Computed values

[r2SCAN+rVV10 shifted to the HSE06 gap] C12H14Br2N2Zn (space group C2/c): direct absorption edge (α = 1 μm⁻¹) = 5.11 eV, theoretical absorption onset relative to the band gap = 0.17 eV, direct absorption edge (α = 10 μm⁻¹) = 5.15 eV, linear absorption coefficient (direct transitions, 589 nm) = 0.00 per μm, limiting efficiency of a 0.5-micrometre-thick solar cell based on the direct absorption spectrum = 0.0 %
[r2SCAN shifted to the HSE06 gap with spin–orbit coupling] YBi2TaO7 (space group Imma): direct absorption edge (α = 1 μm⁻¹) = 3.07 eV, theoretical absorption onset relative to the band gap = 0.30 eV, direct absorption edge (α = 10 μm⁻¹) = 3.61 eV, linear absorption coefficient (direct transitions, 589 nm) = 0.00 per μm, limiting efficiency of a 0.5-micrometre-thick solar cell based on the direct absorption spectrum = 3.8 %